{"formula": "clean h-La2O3(0001) surface", "case": "F atom (in C4F3; bonded to C; F-C 1.36 Å; one of 2 alike) of reacted hexafluorobutadiene (split into 3 × F (on La) and C4F3 (on La and O)), adsorbed at a surface density of 0.83 × 10¹⁴ per cm²", "xc": "r2SCAN+rVV10", "remark": "other products may be lower", "height above the adsorbate-free surface's top heavy atom [Å]": 4.0}
{"formula": "pristine monoclinic HfO2(001)", "case": "F atom (bonded to B, and to Hf of the surface; F-B 1.57 Å, F-surface Hf 2.08 Å) of intact adsorbed BF3, adsorbed at a surface density of 0.95 × 10¹⁴ per cm²", "xc": "r2SCAN+rVV10", "remark": "the surface is metastable, as it has a lower form; partly dissociated, with a bond stretched by over 18%; at best metastable, as a reacted form is lower; a bond of the surface opens", "height above the adsorbate-free surface's top heavy atom [Å]": 0.6}